{"formula": "initially bare cubic TaN(100), after adsorbing 10.4 Cl per nm²", "case": "0.77 nm² cell", "xc": "r²SCAN+rVV10", "remark": "a rebuilt layer, which a real surface needn't reach; r2SCAN+rVV10's magnetism here may be an artefact; the slab may be too thin; the starting surface has a lower form", "mean Bader charge before the modification (surface Ta bonded to 1 Cl of the added atoms) [e]": 1.90, "mean Bader charge after the modification (surface Ta bonded to 1 Cl of the added atoms) [e]": 2.15, "mean length of the intact back bonds to N before the modification (surface Ta bonded to 1 Cl of the added atoms) [Å]": 2.189, "mean length of the intact back bonds to N after the modification (surface Ta bonded to 1 Cl of the added atoms) [Å]": 2.203}